We ran HSE06 hybrid DFT on orthorhombic ordered BaTe<sub>0.25</sub>Se<sub>0.75</sub> (Pmmm) and found that its computed VBM–CBM gap is 2.5 eV.